Computed values

compound & symmetry & case & functional & remark & result \\
\hline
Cu3Al & Pmmn & free-standing 0.47 nm diameter [100] nanowire, with the a axis shorter than b, 6 atoms per repeat, as Al2Cu4, 300 K, current along the wire & r²SCAN & not checked against measurements & ballistic conductance 4.01 G₀; Sharvin conductance per unit cross section G_Sh/A 1.80 ×10¹⁵ S/m²; bulk-normalized ballistic conductance per area 1.71; σ/σ_bulk in the constant relaxation time approximation with τ = τ_bulk 1.68 \\
Mo3Al & Pm-3n & free-standing 0.64 nm diameter [110] nanowire, 15 atoms per repeat, as Al4Mo11, 300 K, current along the wire & RPBE on rescaled r2SCAN geometries & not checked against measurements & ballistic conductance G_b with E_F shifted by -0.2 eV 1.83 G₀; ballistic conductance G_b with E_F shifted by -0.1 eV 1.19 G₀; ballistic conductance G_b with E_F shifted by +0.1 eV 2.47 G₀; ballistic conductance G_b with E_F shifted by +0.2 eV 2.52 G₀ \\
triniobium aluminide & Pm-3n, no. 223 & freestanding [100]-oriented nanowire, 1.02 nm in diameter,, 24 atoms per unit cell, composition Al6Nb18, T = 300 K, transport along the wire axis & PBEsol on rescaled r2SCAN geometries & not checked against measurements & ballistic conductance 4.20 G₀; Sharvin conductance per unit cross section G_Sh/A 0.407 ×10¹⁵ S/m²; bulk-normalized ballistic conductance per area 0.421; σ/σ_bulk in the constant relaxation time approximation with τ = τ_bulk 0.273; majority-spin fraction of the ballistic conductance 66 % \\
OsAl & Pm-3m & free-standing 0.99 nm diameter [110] nanowire, 24 atoms per repeat, as Al12Os12, 300 K, current along the wire & RPBE on rescaled r2SCAN geometries & not checked against measurements; partly reconstructed from the ideal cut; very sensitive to the Fermi level & ballistic conductance G_b with E_F shifted by -0.2 eV 2.92 G₀; ballistic conductance G_b with E_F shifted by -0.1 eV 1.52 G₀; ballistic conductance G_b with E_F shifted by +0.1 eV 2.80 G₀; ballistic conductance G_b with E_F shifted by +0.2 eV 5.89 G₀ \\
columbium & Im-3m, no. 229 & freestanding [100]-oriented nanowire, 2.05 nm in diameter,, 60 atoms per unit cell, T = 300 K, transport along the wire axis & RPBE on rescaled r2SCAN geometries & not checked against measurements; the k-mesh may miscount a channel & ballistic conductance G_b with E_F shifted by -0.2 eV 60.5 G₀; ballistic conductance G_b with E_F shifted by -0.1 eV 55.6 G₀; ballistic conductance G_b with E_F shifted by +0.1 eV 47.7 G₀; ballistic conductance G_b with E_F shifted by +0.2 eV 50.9 G₀ \\